## IrNiBa [No. 74], (011) surface plane
r2SCAN meta-GGA results
surface formation energy: 0.3 J m⁻²

## Al<sub>2</sub>BaO<sub>4</sub> [No. 182], (21-30) surface plane
r2SCAN+rVV10 results
surface formation energy: 1.6 J m⁻²

## ordered Cd<sub>0.2</sub>Zn<sub>0.8</sub>Te [No. 156], (10-11) surface plane
r2SCAN+rVV10 results
remark: may be polar
surface formation energy: 0.5 J m⁻²

## AlFeLi<sub>2</sub>O<sub>4</sub> [No. 7], (001) surface plane
r2SCAN+U results
surface formation energy: 1.5 J m⁻²

## SrTa2O6 [Pnma], (201) surface
r2SCAN meta-GGA results
surface formation energy: 1.0 J m⁻²

## Cs<sub>2</sub>GeCl<sub>4</sub> [No. 18], (011) surface plane
r2SCAN+rVV10 results
surface formation energy: 0.2 J m⁻²

## Sc2HfSiO4(AsO4)2 [Imma], (010) surface
r2SCAN meta-GGA results
surface formation energy: 0.8 J m⁻²

## Th2CAs [I-42d], (103) surface
r2SCAN+rVV10 results
surface formation energy: 1.5 J m⁻²

## Ga<sub>3</sub>Hf<sub>4</sub>Y<sub>2</sub>N<sub>3</sub> [No. 63], (310) surface plane
r2SCAN meta-GGA results
surface formation energy: 1.6 J m⁻²

## Mn<sub>5</sub>O<sub>8</sub> [No. 212], (110) surface plane
r2SCAN+U results
surface formation energy: 1.0 J m⁻²

## RbKNaBiTe3 [P213], (110) surface
r2SCAN+rVV10 results
surface formation energy: 0.3 J m⁻²

## Mo<sub>3</sub>Ga<sub>3</sub>TlO<sub>11</sub> [No. 186], (11-20) surface plane
r2SCAN meta-GGA results
surface formation energy: 1.6 J m⁻²

## AgCu<sub>4</sub>Hf [No. 216], (211) surface plane
r2SCAN meta-GGA results
surface formation energy: 1.9 J m⁻²

## V3O [C2/m], (201) surface
r2SCAN meta-GGA results
surface formation energy: 2.2 J m⁻²

## Nb<sub>2</sub>BaO<sub>6</sub> [No. 75], (110) surface plane
r2SCAN meta-GGA results
remark: may be polar
surface formation energy: 1.1 J m⁻²

## Heusler AlTaNi<sub>2</sub>, (111) surface plane, spin-restricted
r2SCAN meta-GGA results
surface formation energy: 2.3 J m⁻²